First-principles data

r2SCAN+D4 predicts that Bi2Se3 (bismuth triselenide) (C2/m, #12) has a magnetic moment per atom of 0.00 μB/atom.
hybrid DFT (HSE06) gives P4S5 (tetraphosphorus pentasulfide) (P212121, #19) a theoretical band gap Eg of 3.26 eV.
r2SCAN+rVV10 gives Cu3WAs4 (P63/mmc, #194) a theoretical band gap Eg of 0.00 eV.
DFT (r2SCAN) predicts that SnGaTi (I4/mmm, #139) has a theoretical band gap Eg of 0.00 eV.